Computed values

Compound & Symmetry & Case & Functional & Remark & Result \\
\hline
Hf3Pt3Sb4 & I-43d & - & DFT (r2SCAN) & - & calculated lowest direct bandgap 1.27 eV \\
Co1 Ir1 S1 Sn1 Te2 & No. 4 & - & r2SCAN+rVV10 & - & net magnetization 0.00 μ_B/atom \\
K2 N2 O5 & No. 2 & - & derived from HSE06, and from the study of self-trapping (r2SCAN, with the carrier's self-interaction removed), with any spin-orbit correction & - & calculated conduction band minimum relative to the small hole polaron level, with any spin-orbit correction to Eg 1.42 eV \\
Bi3 Li3 O12 Te2 & No. 230 & - & hybrid DFT (HSE06) & - & calculated band-gap energy 4.46 eV \\
Cd3 O5 Si1 & No. 129 & - & DFT (r2SCAN) & - & net magnetization 0.00 μ_B/atom \\
(120) Co1 P1 Ru1 Si1 surface & No. 31 & spin-restricted & DFT (r2SCAN) & - & surface energy σ 2.11 J/m2 \\
La2 Os1 & No. 62 & - & DFT (r2SCAN) & - & modulus of rigidity (G) 20 GPa; elastic modulus 54 GPa \\
Pt3Ag2Au4 & Cm & (001) surface & DFT (r2SCAN) & - & surface energy σ 1.05 J/m2 \\
Ag32 N16 O16 Os1 S7 & No. 1 & - & r2SCANh & - & calculated band gap with SOC 1.41 eV; D_calc 6.59 g/cm³; decomposition energy ΔEd (compound minus competing phases) 439 meV/atom \\
(311) B1 Li1 Si1 surface & No. 216 & - & DFT (r2SCAN) & may be polar & surface energy σ 2.02 J/m2 \\
(001) D0a NbPt3 surface & - & - & RPBE & - & H adsorption energy (RPBE) -0.35 eV \\
Al8OsW11O48 & P1 & - & r2SCAN0 & - & formation energy per atom -2.45 eV per atom \\
Bi1 Li2 Te1 Y1 & No. 166 & - & r2SCAN+D4 & - & compression modulus 23 GPa \\
Mo7TeO24 & P1 & - & hybrid DFT (HSE06) & - & calculated band-gap energy 3.02 eV \\
(101) F8 Ge2 Ti1 surface & No. 14 & - & r2SCAN+rVV10 & - & surface energy σ 0.14 J/m2 \\
RbTa8B2Te8 & P4/m & - & DFT (r2SCAN) & - & D_calc 8.49 g/cm³; decomposition energy ΔEd (compound minus competing phases) 10 meV/atom; cohesive energy Ec 5.60 eV per atom; N(EF) 0.42 per eV per atom \\
(110) Ga1 Mg2 Na1 Te4 surface & No. 121 & - & r2SCAN+rVV10 & - & surface energy σ 0.43 J/m2 \\
Ag1 Al2 F8 Na1 & No. 38 & - & hybrid DFT (HSE06) & - & volume 12.6 Å³/atom \\
O14 Ru3 Sr6 & No. 143 & - & hybrid DFT (HSE06) & - & calculated band-gap energy 0.74 eV \\
TaGaSb & P4/nmm & - & DFT (r2SCAN) & - & calculated band-gap energy 0.00 eV \\
pyrochlore Y2Ir2O7 & - & - & DFT (r2SCAN) & - & elongation of the Wulff polyhedron 1; flatness of the crystal's equilibrium form 1; Wulff-shape surface energy Σγ_hkl A_hkl/ΣA_hkl 1.47 J/m2; formation energy of a 5 nm nanoparticle -2.150 eV per atom \\
Co2 N3 W1 & No. 44 & - & DFT (r2SCAN) & - & D_calc 8.40 g/cm³; decomposition energy ΔEd (compound minus competing phases) 96 meV/atom; cohesive energy Ec 5.44 eV per atom; N(EF) 0.22 per eV per atom \\
Al3 Fe1 Zr2 & No. 166 & - & DFT (r2SCAN) & - & volume 17.0 Å³/atom \\
(102) In1 Te3 surface & No. 129 & - & r2SCAN+rVV10 & - & E_vac − EF 5.28 eV \\
N2 O2 S3 & No. 15 & - & r2SCAN+rVV10 & - & formation energy per atom -0.16 eV per atom \\
C16 Ca3 Cl3 Na1 & No. 156 & - & r2SCAN+rVV10 & - & volume 14.7 Å³/atom \\
(20-21) C1 Ta2 surface & No. 194 & - & DFT (r2SCAN) & - & E_vac − EF 4.68 eV \\
B2 Nb4 Si1 W1 & No. 140 & - & DFT (r2SCAN) & - & modulus of rigidity (G) 175 GPa; elastic modulus 425 GPa \\
(001) Fe7 Pd3 surface & No. 12 & slab: large & RPBE & - & O adsorption energy (RPBE) 0.54 eV \\
orthorhombic LaInO3 & - & - & hybrid DFT (HSE06) & - & calculated band-gap energy 4.31 eV \\
I1 Mo2 Ta1 Te5 & No. 59 & - & hybrid DFT (HSE06) & - & calculated lowest direct bandgap 1.21 eV \\
(10-13) CdI2-type GeI2 surface & No. 164 & - & r2SCAN+rVV10 & - & surface energy σ 0.22 J/m2 \\